First-principles data

At the PET-MAD-S 1.6 (machine-learned potential) level, a neutral Li interstitial in Nb2AsP (space group Cc) (32-atom cell, from the pure elements) shows a formation enthalpy of 0.58 eV. At the HSE06@PBE level, Al1 As3 Ga2(010) surface (space group Imm2) (t_film = 6.0 Å) shows an electron affinity (EA) of 4.72 eV. At the DFT-r2SCAN level, Ir1 Si2 Ti1(100) surface (space group Pmn2_1) (t_film = 5.9 Å) (remark: doubtful: it includes the strain energy of another functional's geometry) shows an E_surf of 1.48 J/m^2. According to DFT-r2SCAN, the (110) surface of TaVC2 (space group P4/mmm) (6.5 Å film) has an E_vac − EF of 3.69 eV. At the DFT-r2SCAN level, a neutral hydrogen vacancy defect in fluorite-type LuH2 (periodic cell with 24 atoms) shows a mean outward relaxation of the nearest neighbours around the defect of -0.010 Å and a largest displacement magnitude among host-lattice atoms of 0.029 Å. According to PBE+D3(BJ), TiBr2Cl2 (space group C2) has an energy relative to the composition-weighted average of TiCl4 and TiBr4 in their C2/c forms of 2.924 meV atom⁻¹. At the DFT-PBE level, a (100)-oriented film of Ge1 Si1 W1 (≈8 Å thick, Ge → Pd substitution at the outermost Ge sites) shows an average DOS within approximately ±0.2 eV of the Fermi level of 0.722 states/eV per atom. At the revPBE+D3(BJ) level, As2 Ga3 P1(100) surface (space group Imm2) (t_film = 3.9 Å) shows an IP of 5.25 eV.